With r2SCAN on r2SCAN+rVV10 geometries, we obtain for a surface O atom (bonded to 2 Hf, and to Si of the adsorbate; 0.2 Å above the adsorbate-free surface's top heavy atom) beside reacted Si2Cl6 (split into Cl4Si2 (on Hf and O) and 2 × Cl (on Hf)) on clean m-HfO2(-111) (adsorbed at an areal density of 0.76/nm²) (remark: other products may be lower) a ground-state Bader charge of O of -1.51 e and an O Bader charge (core-hole state, incl. hole charge) of -0.89 e.
With r2SCAN on r2SCAN+rVV10 geometries, we obtain for a surface O atom (bonded to 3 Mo, and to Mo of the adsorbate; 0.1 Å above the adsorbate-free surface's top heavy atom) beside reacted Mo(CO)6 (split into C5MoO5 (on Mo and O) and CO (on Mo)) on Mo(110), with half a layer of O in threefold hollows (2×1) (coverage 0.89 per nm²) (remark: other products may be lower) a ground-state Bader charge of O of -1.14 e and an O Bader charge (core-hole state, incl. hole charge) of -0.79 e.